## Bi3In4S8Sb (R-3m, No. 166)
MACE-MPA-0 (machine-learned potential) results
remark: doubtful: the cell and its end members may not have kept one structure
ΔE_mix vs. R-3m InBiS2 and R-3m InSbS2: 3.698 meV/atom

## In4BiSb3S8 (R-3m)
AM05 results
remark: doubtful: it includes the strain energy of another functional's geometry
ΔE_mix vs. R-3m InBiS2 and R-3m InSbS2: -0.767 meV/atom